First-principles data

bare W(110) surface, O atom (in C5H7O2; bonded to C, and to 2 W of the surface) of the adsorbed product of the step Cu(acac)2 → Cu(acac)* + acac*, surface coverage 0.88 nm⁻²
functional: PBEsol ΔSCF on r²SCAN+rVV10 geometries
remark: its lab check passed, but had no case like this; the product may have lower forms
core-level O 1s binding energy (from the Fermi level, calibrated to one measured line): 531.85 eV

GaSb in F-43m, Sb primary knock-on atom (PKA), T = 0 K, 144 atoms, CN = 4 (Ga), initial velocity along [0.17 -1 0.01], 48° off the PKA→bonded neighbor vector, impact parameter b = 1.8 Å to Ga 4.8 Å ahead
functional: r²SCAN molecular dynamics
greatest kinetic energy of any other atom (after a recoil of 6.91 eV): 1.2 eV
greatest kinetic energy of any other atom (after a recoil of 8.29 eV): 1.3 eV
greatest kinetic energy of any other atom (after a recoil of 9.95 eV): 2.3 eV
greatest kinetic energy of any other atom (after a recoil of 11.9 eV): 1.7 eV
greatest kinetic energy of any other atom (after a recoil of 14.3 eV): 2.0 eV
greatest kinetic energy of any other atom (after a recoil of 15.7 eV): 1.5 eV

theta-TaN, vacancy-C pair (VN–CN), lowest-energy structure on the migration pathway
functional: DFT-PBEsol
remark: a rival form or path lies close; a doubtful electronic state; not checked against measurements
relaxation volume: 0.8 Å³

clean Si(001)-(2×1) surface, ε_xx = ε_yy = +3.0%, reaction Te (adatom) + Si (top layer) → Te (top layer) + Si (adatom) (incorporation of an adatom), lateral cell area of 2.51 nm²
functional: r²SCAN+rVV10
mean length of the Te atom's bonds to the host (as an adatom): 2.53 Å

interstitial oxygen near the interfaces of SiO2 on the polar basal faces of 4H-SiC, 0.6 Å into the amorphous SiO2 from interface 2, the C face, (000-1), of 4H-SiC against SiO2, bonded to 1 C + 2 Si at charge +2, bonded to 2 Si at charge -2
functional: DFT-r2SCAN
remark: one site in one model; one charge is only metastable; the same calculation in HSE06 missed its lab check
transition level above valence band of 4H-SiC (+1/0): -1.19 eV

interstitial H in amorphous In-Si-Zn oxide (In:Si:Zn = 3:1:2), charge -1, with H bonded to In at 1.99 Å, In at 2.01 Å, and 2.43 Å from the nearest O
functional: DFT-r2SCAN
remark: a learned potential made the glass; this method's wavenumbers just missed their lab check
highest harmonic wavenumber of H: 1203 cm-1
Bader charge of H: -0.47 e

α-phase Al2O3(0001) surface after hydroxylation, with an areal density of bridging OH of 15.3 nm⁻², reaction O-H* + Mn(EtCp)2 → O-Mn(EtCp)* + EtCpH (first ligand exchange), lateral cell area of 1.37 nm²
functional: rev-vdW-DF2//r²SCAN+rVV10
remark: r2SCAN+rVV10 missed its lab check on barriers; crowded by its periodic images
activation barrier (from the adsorbed state): 0.91 eV
reverse barrier (from the adsorbed products): 1.13 eV
overall barrier (largest rise from any state to a later one, desorption included): 0.91 eV

CaF2 in Fm-3m, migration of the Ar interstitial, path: the lowest for long-range travel, charge 0
functional: DFT-HSE06
remark: not checked against measurements
lowest principal value of the saddle's elastic dipole less the ground state's orientation average (positive if it expands the crystal): -3.0 eV
middle principal value of the saddle's elastic dipole less the ground state's orientation average (positive if it expands the crystal): 1.6 eV
highest principal value of the saddle's elastic dipole less the ground state's orientation average (positive if it expands the crystal): 7.2 eV

Pt(111) surface reaction AlH2(N(CH3)3) → AlH2 + N(CH3)3 (all species adsorbed)
functional: rev-vdW-DF2
remark: this method puts whole depositions too far uphill; a pose with a barely broken bond is lower; a bond is so stretched that an adsorbate may be little more than its pieces
reaction energy (each species adsorbed separately): -3.10 eV

ZrO2 (polar orthorhombic, Pca2_1) co-doped with La on 3.12% and Sc on 3.12% of cation sites, with charge-compensating vacancies on 1.56% of the O sublattice, σ = 0, Zr30LaScO63 SQS (one configuration), homogeneous P reversal through P4_2/nmc
functional: DFT-PBEsol
remark: not checked against measurements
switching barrier: 33.2 meV per formula unit
energy of the reversed state relative to the start, with the dopants left in place: 19.9 meV per formula unit
spontaneous polarization (half the charge switched along c): 48.7 μC/cm²

gallium zinc oxide (amorphous, 5 Ga per 1 Zn), O atom (bonded to 2 Ga and 1 Zn at 1.82 to 1.99 Å), pristine, quenched model 6
functional: LAK on r²SCAN geometries
remark: such values missed their lab check; a learned potential made the glass
quadrupole coupling C_Q of ¹⁷O: 5.89 MHz

non-crystalline In–Ga–Zn oxide with [In]:[Ga]:[Zn] = 3:2:1, Ga atom (bonded to 4 O; 2.99 Å from the defect) at interstitial H (charge -1; as H on metal; nearest metals Zn at 1.7 Å, In at 2.0 Å, Ga at 3.0 Å, In at 3.3 Å and Zn at 3.4 Å)
functional: HSE06 on r²SCAN geometries
remark: such values missed their lab check; a learned potential made the glass; usually not the lowest form at this charge; includes a lasting rearrangement of the glass
quadrupole coupling C_Q of ⁷¹Ga: 28.2 MHz

O interstitial near the amorphous HfO2/amorphous InGaZnO4 interface, 0.8 Å into the amorphous InGaZnO4 from interface 2, bonded to 1 Hf + 1 In + 1 O at charge +1, bonded to 1 Ga + 2 Hf at charge -2
functional: HISS
remark: one site in one model; the same calculation in HSE06 missed its lab check
transition level above valence band of amorphous InGaZnO4 (+1/0): 2.04 eV

amorphous In-Ga oxide (In:Ga = 1:1), O atom (bonded to 2 In and 1 Ga; 3.88 Å from the defect) at interstitial H (charge -1; as a hydroxyl; nearest metals Ga at 2.6 Å, In at 2.6 Å, In at 2.6 Å, Ga at 3.1 Å and In at 3.2 Å)
functional: LAK on r²SCAN geometries
remark: such values missed their lab check; a learned potential made the glass; it may ionize in a larger cell; metals trap two of the electrons, and in HSE06 such forms are almost never as stable as charge +1; includes a lasting rearrangement of the glass
quadrupole coupling C_Q of ¹⁷O: 4.17 MHz

product complex for the gas-phase ligand-exchange reaction WH(CH3)5 + SiH4 → WH2(CH3)4 + SiH3CH3, spin-zero state
functional: PW6B95-D3(BJ)//ωB97X-D3(BJ)
remark: not checked against measurements
enthalpy at 298 K relative to the separated reactants: -109.1 kJ/mol

fluorinated monoclinic ZrO2(-111), with 18.0 F per nm², etch step HF(g) → F (on 1 Zr) + H (on 1 O), with the surface's Zr-F and Zr-F formed, and O-Zr and Zr-F parted (HF splitting its H-F bond, starting over Zr and O), 1.33 nm² cell
functional: r²SCAN+rVV10
remark: the surface is metastable, as it has a lower form
highest occupied level of the slab (before the step, relative to vacuum): -9.63 eV
lowest unoccupied level of the slab (before the step, relative to vacuum): -4.92 eV
change in the cell's outward dipole (with the products adsorbed, from the surface before the step): 0.11 e Å

*MoO2Cl2 + *SiCl3 → *MoO2Cl + *SiCl4 on Si-terminated Mo5Si3(110)
functional: rev-vdW-DF2
remark: this method puts whole depositions too far uphill
reaction energy (each species adsorbed separately): 0.83 eV

non-crystalline In–Ga–Zn oxide with [In]:[Ga]:[Zn] = 1:1:2, O atom (neighbours Ga at 1.91 Å (which has 3 O), Zn at 2.11 Å (4 O), In at 2.12 Å (5 O), In at 2.31 Å (6 O); 2.36 Å from the defect) at an O vacancy (charge 0; the missing O was bonded to 1 In, 1 Ga and 1 Zn; nearest metals Ga at 1.4 Å, In at 1.8 Å, Zn at 2.4 Å, Zn at 3.2 Å and Zn at 3.3 Å)
functional: r²SCAN with half a core hole
remark: such values missed their lab check; a learned potential made the glass
shift of the onset of the O K-edge absorption (relative to the same atom without the defect): -0.15 eV
shift of the centroid of the O K-edge absorption (relative to the same atom without the defect): -0.04 eV

gaseous IrCl2(OH), name: dichloro(hydroxo)iridium
functional: G0W0@ωB97X-D3(BJ)//ωB97X-D3(BJ)
remark: not checked against measurements; a ground state's spin is unsure
binding energy of occupied level 1 (counted from the highest, with levels of like energy grouped): 9.3 eV
binding energy of occupied level 2 (counted from the highest, with levels of like energy grouped): 9.6 eV
binding energy of occupied level 3 (counted from the highest, with levels of like energy grouped): 12.0 eV
binding energy of occupied level 4 (counted from the highest, with levels of like energy grouped): 12.5 eV
binding energy of occupied level 5 (counted from the highest, with levels of like energy grouped): 12.9 eV
binding energy of occupied level 6 (counted from the highest, with levels of like energy grouped): 13.1 eV

N-incorporated GeO2 on Ge(001), O atom (bonded to 1 P at 1.60 Å and 1 Ge at 1.75 Å with an angle of 141°; bonded to the added P; 3.5 Å into the amorphous GeO2 from the interface) at a Ge dangling bond (backed by three O) with P in place of the Ge (charge 0; 5.1 Å into the amorphous GeO2 from the interface) in a stack
functional: r²SCAN ΔSCF on HSE06 geometries
remark: atoms' shifts narrowly missed their lab check; one small model of the interface
core-level O 1s binding-energy shift (relative to the mean line inside the amorphous GeO2 without the defect): 0.01 eV

low-cristobalite SiO2(101) carrying 4.9 single silanol (≡Si–OH) sites per nm², etch step (*O)TiF3 + HF(g) + H2O(g) → *OH + H2O(g) + TiF4(g) (HF breaking the last Ti-O back bond, with H2O as the proton's relay; once the site has reacted with 2 HF; Ti in place of the reacting Si atom; the site also has a dative bond to *OH), 1.63 nm² slab model
functional: r²SCAN+rVV10
remark: not checked against measurements
co-adsorption energy of both molecules before reaction (negative if bound): -1.51 eV

the aqueous cleavage of the In-O bond of In(OH)2(H2O)-OGa(OH)2(H2O) (a cluster model of an oxide of In, Ga, Zn or Sn, such as IGZO or ITO) by HF with H3O⁺, 3 further explicit waters, etchant at 1 mol/L, its parts already together, a path on which the metal first binds the new group
functional: ωB97M-V/SMD//B3LYP-D4
remark: this method missed its lab check; includes the metal's uptake of water; the metal may hold too few waters; forms with a further bridge, which can be much lower, were left out
electronic energy of the second transition state relative to the separated reactants (In-O breaks): -172.3 kJ/mol

aqueous-phase reaction of HF2⁻ with SiH2(SiH3)-SiH3 (Si cluster model) that breaks the Si-Si bond, A-type (associative) path, +1 explicit H2O, 1 M etchant
functional: ωB97M-V/C-PCM//B3LYP-D4
remark: this method missed its lab check; with so few waters the barrier may be far off
Gibbs energy barrier at 25 °C (largest rise from the reactants or any minimum reached first): 105.7 kJ/mol
log10 of the Eyring rate per bond in s⁻¹ (25 °C, 1 mol/L of etchant): -5.7

Br-doped 2H-MoSe2 (P63/mmc) with 2.08% of Se sites substituted (6.7×10²⁰ cm⁻³), ordered uncharged dopants in a bulk layered crystal, r2SCAN+rVV10-optimized lattice of the undoped material, spin-orbit effects ignored
functional: LAK on r²SCAN+rVV10 geometries
remark: not checked against measurements
shift of the valence band edge on doping (aligned at the host's cores): -0.026 eV
spectral weight kept by the valence band edge: 99 %
share of the valence band edge on Br: 0.1 %
shift of the conduction band edge on doping (aligned at the host's cores): -0.066 eV
spectral weight kept by the conduction band edge: 91 %
share of the conduction band edge on Br: 1.7 %